Task: estimate the r²SCAN result for Au at a substitutional site in hexagonal diamond Si (1 in every 48 substituted).
Answer: ΔE_sub 1.56 eV

Task: estimate the r2SCAN+D3(BJ) result for a substitutional Cd impurity at the Au site in Au1 Be12 in No. 139 (1 in every 4 substituted).
Answer: ΔE_sub 1.38 eV

Task: estimate the HSE06 result for a substitutional Bi impurity at the Te site in Cu3 Se2 Te2 V1 in No. 35 (1 in every 8 substituted) (remark: doubtful: it includes the strain energy of another functional's geometry).
Answer: ΔE_sub 1.99 eV

Task: estimate the vdW-DF2 result for a substitutional Bi impurity at the Te site in Cd1 Cu2 S2 Si1 Te2 in No. 5 (1 in every 8 substituted) (remark: doubtful: it includes the strain energy of another functional's geometry).
Answer: ΔE_sub 1.18 eV

Q: What does HSE06 give for a substitutional Se impurity at the S site in S2 Sc3 Te2 in No. 2 (1 in every 10 substituted) (remark: doubtful: it includes the strain energy of another functional's geometry)?
A: The ΔE_sub is 0.37 eV.

Q: What does r²SCAN give for a substitutional C impurity at the O site in magnetite (Fe₃O₄) in No. 227 (1 in every 16 substituted)?
A: The ΔE_sub is 5.29 eV.

Q: What does r²SCAN give for a substitutional Hf impurity at the vanadium site in tetragonal scheelite BiVO₄ (1 in every 4 substituted)?
A: The ΔE_sub is -0.65 eV.

Task: estimate the PBEsol result for a substitutional N impurity at the O site (site 1 of 3) in monoclinic double perovskite MgLa₂HfO₆ (1 in every 24 substituted).
Answer: ΔE_sub 5.52 eV

Task: estimate the r2SCAN-L result for Re substituting for Ta in A15 Ta3Au in Pm-3n (1 in 24) (remark: doubtful: it includes the strain energy of another functional's geometry).
Answer: ΔE_sub 0.04 eV

Task: estimate the HSE06 result for a substitutional Sc impurity at the Ba site (site 2 of 2) in Ba2 O3 Zn1 in No. 15 (1 in every 8 substituted) (remark: doubtful: it includes the strain energy of another functional's geometry).
Answer: ΔE_sub 0.34 eV

Q: What does r²SCAN give for a substitutional Ge impurity at the C site (next to 4 Si) in C5 Si2 Ta2 Ti1 in No. 156 (1 in every 15 substituted)?
A: The ΔE_sub is 1.37 eV.

Q: What does LDA give for a substitutional Ni impurity at the Si site in Ir2 Si1 in No. 62 (1 in every 8 substituted) (remark: doubtful: it includes the strain energy of another functional's geometry)?
A: The ΔE_sub is 2.10 eV.

Q: What does PET-MAD-S 1.6 (machine-learned potential) give for Ca substituting for Sr in SrZn2Al6 in P4/mmm (1 in 4)?
A: The ΔE_sub is -0.08 eV.

Task: estimate the PBEsol result for a substitutional Si impurity at the Al site (8-fold site) in Al3 Hf1 Ni4 in No. 166 (1 in every 12 substituted).
Answer: ΔE_sub 0.27 eV

Task: estimate the SG4 result for a substitutional Ge impurity at the Si site in O3 Si1 Sr1 in No. 221 (1 in every 8 substituted).
Answer: ΔE_sub 2.82 eV

Task: estimate the r²SCAN result for a substitutional Zr impurity at the Ta site in C15 Laves phase TaV₂ (1 in every 8 substituted).
Answer: ΔE_sub 0.79 eV